## (100) RbGeCl3 surface (P21/m, #11), 5.5 Å film
PBEsol results
electron affinity χ: 2.5 eV

## GeSi3 (P3m1, #156)
r2SCAN results
calculated max. energy gap near EF: 0.601 eV
calculated occupied-unoccupied gap: 0.601 eV

## CuZr2Se4 (I41/amd, #141), neutral copper-on-selenium antisite defect, 28-atom cell, from the pure elements
PBE results
remark: doubtful: it includes the strain energy of another functional's geometry
formation enthalpy: 4.0 eV

## (010) Al3Ni2Co surface (Cmmm, #65), 12.3 Å film
PBE results
average nearest-neighbor distance ⟨dNN⟩: 2.460 Å
slab thickness between the outermost nuclei: 10.33 Å
minimum atomic pair distance r_min: 2.419 Å

## Al4In2P3As3 (Cm, #8), neutral arsenic monovacancy (next to 3 Al and 1 In), 36-atom cell
r2SCAN results
remark: doubtful: the moment doesn't fit the electron count, so bands are partly filled on this k-mesh
total spin magnetic moment of the cell: 0.894 Bohr magnetons
largest local magnetic moment (spin contribution): 0.058 Bohr magnetons

## B11 TiAg (P4/nmm), Pd substituting for Ag, 1 in 16
PBEsol results
average DOS within approximately ±0.4 eV of the Fermi level: 0.572 states/eV per atom

## (11-20) SnPbSSe surface (R3m, #160), 10.7 Å film
HSE06@PBE results
ionisation energy: 4.8 eV

## GaAl7Te3Se3S2 (Pm, #6)
PET-OMAD-S+D3(BJ) (machine-learned potential) results
bulk modulus B: 34 GPa

## GeSi5N8 (I-4, #82), neutral nitrogen self-interstitial, 28-atom cell, from the pure elements
PBE+D3 results
remark: doubtful: it includes the strain energy of another functional's geometry
formation enthalpy: 4.2 eV

## LaSbTe (P4/nmm, #129)
MACE-MPA-0 (machine-learned potential) results
atomic volume: 32 A^3/atom

## TaAsO5 (Pnma, #62), neutral arsenic-on-tantalum antisite defect, 28-atom cell, from the pure elements
SevenNet-0 (machine-learned potential) results
formation enthalpy: 8.2 eV

## AlN, substitutional silicon on the aluminum site in a sheet, 1 in 16
WC results
remark: doubtful: the k-mesh, or the interpolation on it, may be too coarse
total spin magnetic moment of the cell: 0.491 Bohr magnetons
largest local magnetic moment (spin contribution): 0.027 Bohr magnetons

## Ga2TeSe (P3m1, #156), neutral selenium monovacancy (site 3 of 4), 48-atom cell, from the pure elements
PBE+D3(BJ) results
formation enthalpy: 3.1 eV

## Sn4SiGe5 (Imm2, #44), substitutional antimony on the tin site (site 2 of 4), 25% Sb
PW91 results
average DOS within approximately ±0.4 eV of the Fermi level: 0.255 states/eV per atom

## MoSi2, (001)-oriented film, about 8 Å thick, with Al for the outermost Si
PBEsol results
average nearest-neighbor distance ⟨dNN⟩: 2.591 Å
thickness excluding van der Waals radii: 6.567 Å
separation between a replacement atom and the closest atom in the rest of the thin film: 2.615 Å

## Al4CuRh (I422, #97)
PET-OMAD-S (machine-learned potential) results
second-order elastic constant C44: 23.57 GPa
Poisson's ratio (Voigt–Reuss–Hill average): 0.428

## Rb2O6IBr (R3m)
PBEsol results
atomic volume: 18 A^3/atom

## W5Mo2 (C2/m), (110) surface, 8.6 Å film
MS2 results
average DOS within approximately ±0.2 eV of the Fermi level: 0.829 states/eV per atom

## 2H-WSe2, neutral tungsten monovacancy, 24-atom cell, W-rich
rev-vdW-DF2 results
formation enthalpy: 4.6 eV

## Al2CuAg (R3m, #160)
EAM (force field) results
minimum optical phonon frequency ω_min at the Γ point (imaginary modes negative): 71.30 1/cm

## Ir3Sc, (111)-oriented film, about 9 Å thick, with La for the outermost Sc
PBEsol results
E_vac − EF: 2.8 eV

## Hf3ZrO8 (I-42m), Ta substituting for Hf (site 2 of 2), 1 in 12
PBE results
total spin magnetic moment of the cell: 0.998 Bohr magnetons
largest local magnetic moment (spin contribution): 0.661 Bohr magnetons

## (110) Mo2W3 surface (C2/m, #12), 4.2 Å film
PBE+rVV10L results
remark: doubtful: it includes the strain energy of another functional's geometry
surface energy γ: 3.5 J/m^2

## Zr2SO3 (Pmn21, #31)
r2SCAN+D3(BJ)-ATM results
formation energy: -3.1 eV atom⁻¹

## Mg4AsBrCl4 (Amm2)
LDA results
atomic volume: 24 A^3/atom

## ZrHfN (Pmn21, #31), neutral hafnium monovacancy, 24-atom cell
r2SCAN results
average displacement of first-nearest-neighbor atoms away from the defect site: 0.055 Å
max. displacement of host atoms: 0.131 Å

## NbTaTiC3 (I4mm, #107), neutral carbon monovacancy (next to 1 Nb, 4 Ta and 1 Ti), 30-atom cell, from the pure elements
LDA results
formation enthalpy: 0.5 eV

## zinc-blende HgSe (F-43m), (110) surface, 10.9 Å film
r2SCAN results
electron affinity χ: 5.0 eV

## InNa3O2 (Pmmm), Cd substituting for In, 1 in 4
LDA results
remark: doubtful: it includes the strain energy of another functional's geometry
substitution energy E_sub: 0.1 eV

## Al4SiO8 (C2/m)
RPBE results
reciprocal of the direction-averaged inverse hole effective mass: 4.934 m_0

## Hf4C3N (Pm-3m), Ta substituting for Hf (next to 6 C), 1 in 16
r2SCAN results
average DOS within approximately ±0.4 eV of the Fermi level: 0.179 states/eV per atom

## Hg3STe2 (P3m1, #156), neutral tellurium monovacancy (site 1 of 2), 24-atom cell, from the pure elements
PBE results
formation enthalpy: 1.7 eV